First-principles data

Sr2MgS3 (P-3m1) was studied in SCAN (remark: doubtful: it includes the strain energy of another functional's geometry), where its E_f equals -2.2 eV per atom.
Sc3CoIn2 (P4/mmm) (+1.2% (110) biaxial strain) was studied in PBEsol+DMFT, where its calculated band gap equals 0.0 eV.
Within r2SCAN+D3(BJ), BaIn2Sb (P4mm) is found to have a volume of 33 Å³ per atom.
KNaS (P63/mmc) was studied in LDA (remark: doubtful: it relaxed to a cell whose proportions differ from the given one's by over 8%), where its volume equals 23 Å³ per atom.